formula	space group	method	result
V₂FeRu₃	P4/mmm	r²SCAN	number of electrons in occupied 3d states per V atom 3.8; mean energy of the filled vanadium 3d states measured from the Fermi level -2.87 eV; number of electrons in occupied 3d states per Fe atom 6.4; mean energy of the filled iron 3d states measured from the Fermi level -3.86 eV; number of electrons in occupied 4d states per Ru atom 7.3; mean energy of the filled ruthenium 4d states measured from the Fermi level -3.34 eV
Ce₅Mn₂B₆	R3̄m	r²SCAN	number of electrons in occupied 5d states per Ce atom 2.4; mean energy of the filled cerium 5d states measured from the Fermi level -1.87 eV; number of electrons in occupied 4f states per Ce atom 1.1; mean energy of the filled cerium 4f states measured from the Fermi level -0.54 eV; number of electrons in occupied 3d states per Mn atom 5.7; mean energy of the filled manganese 3d states measured from the Fermi level -2.51 eV
C₁₀H₁₆CoN₂O₄S₄	P2₁/c	r2SCAN+rVV10	number of electrons in occupied 2p states per N atom 2.8; occupied N 2p band centre relative to the VBM -7.75 eV; number of electrons in occupied 1s states per H atom 0.6; occupied H 1s band centre relative to the VBM -6.23 eV; number of electrons in occupied 3d states per Co atom 7.3; occupied Co 3d band centre relative to the VBM -1.88 eV
PdPt4Te8	R-3m	r2SCAN+rVV10	number of electrons in occupied 4d states per Pd atom 9.3; mean energy of the filled palladium 4d states measured from the Fermi level -2.78 eV; number of electrons in occupied 5d states per Pt atom 8.8; mean energy of the filled platinum 5d states measured from the Fermi level -4.16 eV; number of electrons in occupied 5s states per Te atom 1.9; mean energy of the filled tellurium 5s states measured from the Fermi level -11.87 eV
Mg₄AgIn₃	P4/mmm	r²SCAN	number of electrons in occupied 4d states per Ag atom 9.9; mean energy of the filled silver 4d states measured from the Fermi level -5.57 eV; number of electrons in occupied 5s states per In atom 1.5; mean energy of the filled indium 5s states measured from the Fermi level -5.41 eV; number of electrons in occupied 5p states per In atom 2.8; mean energy of the filled indium 5p states measured from the Fermi level -3.00 eV
Ti₄SnO₁₀	P1̄	r²SCAN	number of electrons in occupied 2p states per O atom 4.9; occupied O 2p band centre relative to the VBM -2.75 eV
Ag2AuSbS4	Pmn21	r²SCAN	number of electrons in occupied 4d states per Ag atom 9.8; occupied Ag 4d band centre relative to the VBM -3.15 eV; number of electrons in occupied 5d states per Au atom 9.6; occupied Au 5d band centre relative to the VBM -3.21 eV; number of electrons in occupied 5s states per Sb atom 1.4; occupied Sb 5s band centre relative to the VBM -11.03 eV
Sc₅Sn₂As	I4/mcm	r²SCAN	number of electrons in occupied 4s states per As atom 1.7; mean energy of the filled arsenic 4s states measured from the Fermi level -11.30 eV; number of electrons in occupied 4p states per As atom 4.1; mean energy of the filled arsenic 4p states measured from the Fermi level -3.35 eV
Ba3AsN	Pnma	r2SCAN+rVV10	number of electrons in occupied 2p states per N atom 4.8; occupied N 2p band centre relative to the VBM -1.02 eV
Y₁₂Co₅Sb	Immm	r²SCAN	number of electrons in occupied 5p states per Sb atom 3.9; mean energy of the filled antimony 5p states measured from the Fermi level -3.11 eV
Ni₂Pd₈Ag	C2/m	r²SCAN	number of electrons in occupied 3d states per Ni atom 8.6; mean energy of the filled nickel 3d states measured from the Fermi level -2.35 eV; number of electrons in occupied 4d states per Pd atom 9.3; mean energy of the filled palladium 4d states measured from the Fermi level -2.58 eV; number of electrons in occupied 4d states per Ag atom 9.8; mean energy of the filled silver 4d states measured from the Fermi level -4.33 eV
Cm₂O₂Se	P3̄m1	r²SCAN	number of electrons in occupied 4p states per Se atom 4.6; occupied Se 4p band centre relative to the VBM -1.77 eV
C₈H₇NO₂S	P2₁/c	r2SCAN+rVV10	number of electrons in occupied 2p states per C atom 2.9; occupied C 2p band centre relative to the VBM -3.77 eV; number of electrons in occupied 1s states per H atom 0.7; occupied H 1s band centre relative to the VBM -4.62 eV; number of electrons in occupied 2p states per O atom 4.7; occupied O 2p band centre relative to the VBM -3.22 eV
C7H10Al3FNO12P3	P-1	r2SCAN+rVV10	number of electrons in occupied 2p states per C atom 2.9; occupied C 2p band centre relative to the VBM -4.18 eV; number of electrons in occupied 3p states per P atom 1.1; occupied P 3p band centre relative to the VBM -5.23 eV; number of electrons in occupied 2p states per O atom 5.1; occupied O 2p band centre relative to the VBM -2.80 eV
BaInF₅	P2₁2₁2₁	r²SCAN	number of electrons in occupied 5p states per Ba atom 5.9; occupied Ba 5p band centre relative to the VBM -8.29 eV; number of electrons in occupied 5s states per In atom 0.4; occupied In 5s band centre relative to the VBM -4.11 eV; number of electrons in occupied 5p states per In atom 0.5; occupied In 5p band centre relative to the VBM -2.53 eV
RbAgH2Br4	I222	r2SCAN+rVV10	number of electrons in occupied 4p states per Rb atom 6.0; occupied Rb 4p band centre relative to the VBM -9.61 eV; number of electrons in occupied 4d states per Ag atom 9.9; occupied Ag 4d band centre relative to the VBM -1.94 eV; number of electrons in occupied 1s states per H atom 0.6; occupied H 1s band centre relative to the VBM -5.45 eV
Ba₃AgRu₂O₉	P3̄m1	r²SCAN	number of electrons in occupied 4d states per Ag atom 9.6; mean energy of the filled silver 4d states measured from the Fermi level -2.51 eV; number of electrons in occupied 5p states per Ba atom 5.9; mean energy of the filled barium 5p states measured from the Fermi level -11.26 eV; number of electrons in occupied 4d states per Ru atom 5.6; mean energy of the filled ruthenium 4d states measured from the Fermi level -4.35 eV
TiIrZn₃	P2₁/m	r²SCAN	number of electrons in occupied 3d states per Ti atom 3.0; mean energy of the filled titanium 3d states measured from the Fermi level -2.26 eV; number of electrons in occupied 5d states per Ir atom 8.2; mean energy of the filled iridium 5d states measured from the Fermi level -3.23 eV; number of electrons in occupied 3d states per Zn atom 10; mean energy of the filled zinc 3d states measured from the Fermi level -7.79 eV
Gd₄C₂Cl₃	Pnma	r²SCAN	number of electrons in occupied 5d states per Gd atom 1.8; mean energy of the filled gadolinium 5d states measured from the Fermi level -3.33 eV; number of electrons in occupied 4f states per Gd atom 7.0; mean energy of the filled gadolinium 4f states measured from the Fermi level -5.31 eV; number of electrons in occupied 2p states per C atom 3.3; mean energy of the filled carbon 2p states measured from the Fermi level -2.07 eV
Li₂ZnSn	Fm3̄m	r²SCAN	number of electrons in occupied 3d states per Zn atom 10; mean energy of the filled zinc 3d states measured from the Fermi level -7.46 eV; number of electrons in occupied 5s states per Sn atom 1.6; mean energy of the filled tin 5s states measured from the Fermi level -7.34 eV; number of electrons in occupied 5p states per Sn atom 3.9; mean energy of the filled tin 5p states measured from the Fermi level -2.29 eV
Na₂In₃Ge	Cm	r²SCAN	number of electrons in occupied 4p states per Ge atom 3.1; mean energy of the filled germanium 4p states measured from the Fermi level -2.59 eV
TaPd₈	I4/mmm	r²SCAN	number of electrons in occupied 5d states per Ta atom 3.5; mean energy of the filled tantalum 5d states measured from the Fermi level -3.47 eV; number of electrons in occupied 4d states per Pd atom 9.3; mean energy of the filled palladium 4d states measured from the Fermi level -2.84 eV
Nb₂Fe₃Zn	R3̄m	r²SCAN	number of electrons in occupied 4d states per Nb atom 4.5; mean energy of the filled niobium 4d states measured from the Fermi level -2.16 eV; number of electrons in occupied 3d states per Fe atom 6.8; mean energy of the filled iron 3d states measured from the Fermi level -2.60 eV; number of electrons in occupied 3d states per Zn atom 9.9; mean energy of the filled zinc 3d states measured from the Fermi level -7.43 eV
CaPb₃Cl₄F₄	P4mm	r²SCAN	number of electrons in occupied 2p states per F atom 5.7; occupied F 2p band centre relative to the VBM -3.25 eV
Nb₂O₅	C2	r²SCAN	number of electrons in occupied 4d states per Nb atom 2.5; occupied Nb 4d band centre relative to the VBM -4.14 eV; number of electrons in occupied 2p states per O atom 4.8; occupied O 2p band centre relative to the VBM -2.96 eV
RaTe₂	C2/c	r2SCAN+rVV10	number of electrons in occupied 5s states per Te atom 1.9; occupied Te 5s band centre relative to the VBM -10.30 eV; number of electrons in occupied 5p states per Te atom 4.8; occupied Te 5p band centre relative to the VBM -1.73 eV
AgNi(SO4)F	P-1	r2SCAN+U	number of electrons in occupied 4d states per Ag atom 9.9; occupied Ag 4d band centre relative to the VBM -0.82 eV; number of electrons in occupied 3d states per Ni atom 8.2; occupied Ni 3d band centre relative to the VBM -3.07 eV; number of electrons in occupied 3p states per S atom 1.2; occupied S 3p band centre relative to the VBM -7.24 eV
C₅H₅N₉O₆	P1̄	r2SCAN+rVV10	number of electrons in occupied 2p states per N atom 2.9; occupied N 2p band centre relative to the VBM -5.14 eV
Ba₂BiPuO₆	C2/m	r2SCAN+U	number of electrons in occupied 5p states per Ba atom 5.9; occupied Ba 5p band centre relative to the VBM -11.61 eV; number of electrons in occupied 6s states per Bi atom 1.7; occupied Bi 6s band centre relative to the VBM -8.31 eV; number of electrons in occupied 6p states per Bi atom 1.3; occupied Bi 6p band centre relative to the VBM -4.08 eV
alpha-PdBi₂	-	r²SCAN	number of electrons in occupied 4d states per Pd atom 9.3; mean energy of the filled palladium 4d states measured from the Fermi level -3.31 eV; number of electrons in occupied 6s states per Bi atom 1.9; mean energy of the filled bismuth 6s states measured from the Fermi level -10.91 eV; number of electrons in occupied 6p states per Bi atom 3.1; mean energy of the filled bismuth 6p states measured from the Fermi level -2.98 eV
TlPO₃	P2₁/c	r²SCAN	number of electrons in occupied 6s states per Tl atom 1.9; occupied Tl 6s band centre relative to the VBM -2.12 eV; number of electrons in occupied 6p states per Tl atom 0.5; occupied Tl 6p band centre relative to the VBM -3.13 eV; number of electrons in occupied 3p states per P atom 1.2; occupied P 3p band centre relative to the VBM -5.87 eV
Ti₄AsTe₅	C2/m	r²SCAN	number of electrons in occupied 5s states per Te atom 1.8; mean energy of the filled tellurium 5s states measured from the Fermi level -11.32 eV; number of electrons in occupied 5p states per Te atom 4.4; mean energy of the filled tellurium 5p states measured from the Fermi level -2.94 eV